Compound & Space group & System & Functional & Remark & Result \\
\hline
the gas-phase protolysis Co(EtCp)2 + N2H4 → Co(NH2NH)(EtCp) + EtCpH & - & EtCpH: 1-ethylcyclopentadiene & ωB97M-V//ωB97X-D3(BJ) & this method missed its lab check on activation energies & enthalpy of the doublet transition state relative to the separated reactants at 298 K 121.3 kJ/mol \\
the reaction BH3* → BH2* + H* on Rh(211) precovered with 5.6 Cl per nm² & - & 1.07 nm² cell & r2SCAN+rVV10//rev-vdW-DF2 & not checked against measurements; the slab's lower magnetic state isn't used & ΔE$_{rxn}$ (species adsorbed separately) -0.46 eV \\
amorphous In-Ga-Zn oxide (In:Ga:Zn = 3:1:1) & - & O atom (neighbours Ga at 1.83 Å (which has 4 O), Zn at 1.96 Å (3 O), In at 2.09 Å (5 O); 2.73 Å from the defect) at interstitial H (charge -1; as H on metal; nearest metals Zn at 1.6 Å, In at 1.9 Å, In at 3.0 Å, In at 3.4 Å and In at 3.5 Å) & LAK ΔSCF on r2SCAN geometries & not checked against measurements; a learned potential made the glass; usually not the lowest form at this charge; without the cell's charged background, about 0.2 eV higher per unit of positive charge & O 1s core-level shift (CLS) from the mean O binding energy in the pristine film -0.31 eV \\
zinc-blende CdTe & - & vacancy-vacancy pair (VTe–VTe), charge +2, atom: Te with 4 Cd at 2.78 to 2.92 Å, 4.6 Å from the defect & HSE06 ΔSCF on r2SCAN geometries & such values missed their lab check, which had only other elements & Te 3d core-level binding energy shift from the defect-free crystal 0.78 eV \\
V$_{2}$AlC & No. 194 & B bound to the V vacancy, B neighboring 3 C, incl. V vacancy formation, μ_B from B$_{2}$H$_{6}$ with H$_{2}$ as product, μ_V from pure V & PBEsol on rescaled r2SCAN geometries & not checked against measurements & dissolution energy neglecting zero-point vibrations 3.64 eV; energy of dissolution (r2SCAN ZPVE included) 3.32 eV \\
hydroxylated rutile SnO2(110), with 4.7 terminal OH and 4.7 bridging OH per nm² & - & ordered monolayer of the silanetriol C10H7F17O3Si (O-H* + R-Si(OH)3 → O-Si(OH)2R* + H2O, R = 1H,1H,2H,2H-perfluorodecyl), coverage 2.33 molecules nm⁻², 1 per surface cell & r2SCAN+rVV10 on rev-vdW-DF2 geometries & not checked against measurements; sensitive to the slab's thickness; the silanes aren't cross-linked & monolayer formation energy per molecule from the uncoated substrate and the vapor (negative values favorable) -1.44 eV \\
wurtzite Al$_{0.67}$Sc$_{0.33}$N(0001) thin-film capacitor with its top and bottom W(110) electrodes shorted together & - & 8 cation planes thick, ordered alloy with zigzag chains of the rarer cation, bcc W strained to fit the film, abrupt single-domain model, with 1 N added for each outermost cation at its top interface, at the bottom electrode & r2SCAN+rVV10 & this method missed its lab check; an electrode reconstructed; includes any change in the interface's bonding & n-type SBH difference between polarization states (away from minus toward the electrode) -0.31 eV; effective screening length -0.013 Å \\
4H-SiC & No. 186 & Ir interstitial defect (Ir$_{\mathrm{i}}$), 4H phase, in the +3 charge state & r2SCAN & such values missed their lab check; the frozen core may make Si's shifts 10 to 20% too large & Si 2p core-electron binding energy shift ΔCEBE referenced to defect-free bulk (initial-state model, mean of 3 atoms at a distance of 2.2 Å from the defect centre) 2.27 eV; Si 2p core-electron binding energy shift ΔCEBE referenced to defect-free bulk (initial-state model, mean of 3 atoms at a distance of 2.7 Å from the defect centre) 1.45 eV; Si 2p core-electron binding energy shift ΔCEBE referenced to defect-free bulk (initial-state model, mean of 3 atoms at a distance of 3.6 Å from the defect centre) 1.12 eV \\
W/o-Hf$_{0.5}$Zr$_{0.5}$O$_{2}$/W stack in short circuit ((001)-oriented Pca2_1 film, (110)-oriented metal) & - & 8 cation planes thick, ordered alloy, bcc W strained to fit the film, abrupt single-domain model, polarization counted from cubic fluorite, with Sr in place of all the outermost cations and 1 O removed for each outermost cation at its top interface, polarized away from the top interface, planes counted from the interface that the polarization points away from & r2SCAN+rVV10 & not checked against measurements & mean cation Bader charge q$_{Bader}$ in cation plane 1 1.54 e; mean cation Bader charge q$_{Bader}$ in cation plane 2 2.59 e; mean cation Bader charge q$_{Bader}$ in cation plane 3 2.66 e; mean cation Bader charge q$_{Bader}$ in cation plane 4 2.67 e; mean cation Bader charge q$_{Bader}$ in cation plane 5 2.67 e; mean cation Bader charge q$_{Bader}$ in cation plane 6 2.67 e \\
(101)-oriented alpha-cristobalite SiO$_{2}$ with 4.9 Q3 Si-OH surface sites per nm² & - & band of the bend of OH bonded to Si (mixed with the Si-O stretch of OH bonded to Si; motion of the slab's own bonds; the 3rd highest in wavenumber of 3 such; one mode per cell) at the reacting site after the step Ta-O-H* + HfCl4 → Ta-O-HfCl3* + HCl (earlier: TaCl5 binds at O-H and loses Cl as HCl, then H2O replaces the grafted group's Cl with OH, releasing HCl (four times)), A$_{cell}$ = 1.6 nm² & PBEsol & not checked against measurements; the product may have lower forms & infrared intensity I$_{⊥}$ (per cell, field perpendicular to the surface plane) 57 km/mol \\
gas-phase dissociation ZnMe(NMe2)⁺ → ZnMe + NMe2⁺ (rearranged) & - & - & ωB97M-V//ωB97X-D3(BJ) & not checked against measurements; a structure keeps a stray imaginary mode & dissociation energy at 0 K 1.37 eV \\
TiSi$_{2}$ & No. 63 & Au hopping between interstitial positions, axes a < c < b & PBEsol on r2SCAN geometries & not checked against measurements & E$_{m}$ along [100] 1.42 eV; migration barrier within the (010) plane 1.43 eV; upper bound on the 3D migration barrier 2.80 eV; formation energy of the highest transition state for Au migration, referenced to bulk Au 5.39 eV \\